DFT results

formula & space group & functional & result \\
\hline
RbCu2I3 & Cmcm, orthorhombic & r2SCAN+rVV10 & mean Bader charge (Rb) 0.84 e; mean Bader charge (Cu) 0.35 e; mean Bader charge (I) -0.51 e \\
BaInNbO5 & C2/c, monoclinic & DFT (r2SCAN) & quadrupole coupling size (In) 75.9 MHz; highest NQR line (In) 12.5 MHz; field gradient Vzz (Nb) 2.59 ×10²¹ V/m²; field gradient's asymmetry (Nb) 0.10; quadrupole coupling size (Nb) 20.1 MHz; highest NQR line (Nb) 3.34 MHz \\
FePd5Au4 & P4/mmm, tetragonal & DFT (r2SCAN) & field gradient Vzz (Fe) 0.54 ×10²¹ V/m²; field gradient's asymmetry (Fe) 0.00 \\
Sr2LaSi6 & P6/mmm & DFT (r2SCAN) & nearest neighbours (Si–Si) 2.37 Å; nearest neighbours (La–Si) 3.29 Å; nearest neighbours (Sr–Si) 3.30 Å \\
MgPt7Sn2P2 & I4/mmm, tetragonal & DFT (r2SCAN) & permittivity at 633 nm (ε1) -3.1; permittivity at 633 nm (ε2) 27 \\
Rh3PtGe2 & Pmc21, orthorhombic & DFT (r2SCAN) & formation energy -0.4 eV per atom \\
LaNiZn4 & P-6m2, hexagonal & DFT (r2SCAN) & width of hyperbolic range 0.00 eV; mean interband ε2 from 800 to 2500 nm 40 \\
CsRbTiSe2S & C2/m, monoclinic & hybrid DFT (HSE06) & theoretical band gap 2.2 eV \\
Au2BiSb & Pmmn & r2SCAN+rVV10 & absorption of a small sphere in water (400 to 700 nm) 16 μm²/μm³; absorption of a small sphere in water (700 to 1350 nm) 3.2 μm²/μm³ \\
TaRu3P2 & Pmc21, orthorhombic & DFT (r2SCAN) & permittivity at 633 nm (ε1) 13; permittivity at 633 nm (ε2) 30 \\
NiAuBi & F-43m, cubic & DFT (r2SCAN) & electrons per atom (filled shells, Ni 3d) 9.0; band centre from the Fermi level (filled shells, Ni 3d) -1.47 eV; electrons per atom (filled shells, Au 5d) 9.7; band centre from the Fermi level (filled shells, Au 5d) -4.54 eV; electrons per atom (filled shells, Bi 6s) 1.9; band centre from the Fermi level (filled shells, Bi 6s) -11.19 eV \\
ordered Sr0.5Ca0.5Si & Amm2, orthorhombic & DFT (r2SCAN) & mean Bader charge (Sr) 1.28 e; mean Bader charge (Ca) 1.34 e; mean Bader charge (Si) -1.31 e \\
BaSr2Pt & Cmcm, orthorhombic & r2SCAN+rVV10 & elastic constant (C44) 6.8 GPa; elastic constant (C55) 12.5 GPa; elastic constant (C66) 11.1 GPa \\
Ag3VS4 & Pmn21, orthorhombic & DFT (r2SCAN) & nearest neighbours (V–S) 2.15 Å; nearest neighbours (Ag–S) 2.50 Å \\
NiAuSn6 & R-3, rhombohedral & DFT (r2SCAN) & resistivity times mean free path along worst axis 15.3 ×10⁻¹⁶ Ω m² \\
YZnSi & I41md, tetragonal & DFT (r2SCAN) & wavelength (dip in reflectance) 550 nm; reflectance (dip in reflectance) 40 % \\
SrNiRuAs2 & I-4m2 & hybrid DFT (HSE06) & theoretical band gap 0.0 eV \\
Cs2TiBr2F4 & I4/mmm, tetragonal & r2SCAN+rVV10 & mean Bader charge (Cs) 0.90 e; mean Bader charge (Ti) 2.36 e; mean Bader charge (Br) -0.63 e; mean Bader charge (F) -0.73 e \\
ordered ScHf1.5Ti0.5N3 & C2/m, monoclinic & DFT (r2SCAN) & states at the Fermi level per eV per atom of its element (Sc 3d) 0.30; states at the Fermi level per eV per atom of its element (Hf 5d) 0.32; states at the Fermi level per eV per atom of its element (Ti 3d) 1.15; states at the Fermi level per eV per atom of its element (N 2p) 0.073 \\
Pb3(XeF2)11(PF6)6 & C2/m, monoclinic & r2SCAN+rVV10 & nearest neighbours (P–F) 1.59 Å; nearest neighbours (Xe–F) 2.01 Å; nearest neighbours (Pb–F) 2.49 Å \\
Mg2Ir2Si3 & C2/m, monoclinic & DFT (r2SCAN) & states at the Fermi level per eV per atom of its element (Ir 5d) 0.23; states at the Fermi level per eV per atom of its element (Si 3p) 0.21 \\
TlMnF4 & C2/c & r2SCAN+U & bulk modulus 38 GPa \\
BaPd8P2 & C2/m & DFT (r2SCAN) & nearest neighbours (Pd–P) 2.26 Å; nearest neighbours (Ba–Pd) 3.26 Å \\
UH2Br2 & C2/m & r2SCAN+rVV10 & electrons per atom (filled shells, U 6d) 2.4; electrons per atom (filled shells, U 5f) 2.9; band centre from the valence band top (filled shells, U 5f) -0.96 eV; electrons per atom (filled shells, H 1s) 0.9; band centre from the valence band top (filled shells, H 1s) -4.04 eV; electrons per atom (filled shells, Br 4p) 5.1 \\
C8H24Br2N4 & P21/c & r2SCAN+rVV10 & electron mass (at 23° from [10−1]) 0.67 m_e; electron mass (along b) 1.7 m_e; electron mass (at 4° from [101]) 2.2 m_e \\
Zn2FeRh3O8 & R-3m & r2SCAN+U & electron mass (in the ab plane) 13 m_e; electron mass (along c) 16 m_e \\
UHBr6 & P-1, triclinic & r2SCAN+rVV10 & energy above hull 8 meV/atom; cohesive energy 3.26 eV/atom; density 4.87 g/cm³; formation energy with spin-orbit coupling -1.123 eV/atom \\
K3Ca2NpSe6 & C2/m, monoclinic & r2SCAN+rVV10 & electron effective mass 3.80 electron masses \\
LaMnInSe3 & Cmcm, orthorhombic & r2SCAN+rVV10 & formation energy -1.3 eV per atom \\
CaAgSi & P-6m2, hexagonal & DFT (r2SCAN) & states at the Fermi level 0.15 per eV per atom \\
Zr2Ni4GaSb & P-3m1, trigonal & DFT (r2SCAN) & resistivity times mean free path along worst axis 36.8 ×10⁻¹⁶ Ω m² \\
PdPtAl2 & Fm-3m, cubic & DFT (r2SCAN) & wavelength (dip in reflectance) 490 nm; reflectance (dip in reflectance) 22 % \\